{"compound": "Ni3PdGe2Si2", "space_group": "#6", "system": "(010) in-plane biaxial strain of +1.5%", "method": "DFT-LDA", "average DOS within approximately ±0.2 eV of the Fermi level [states/eV per atom]": 0.320}
{"compound": "ordered Hg0.25Zn0.75S0.5Se0.5", "space_group": "#156", "method": "r²SCAN", "remark": "without LO-TO splitting", "highest optical phonon frequency at Γ [cm^-1]": 335}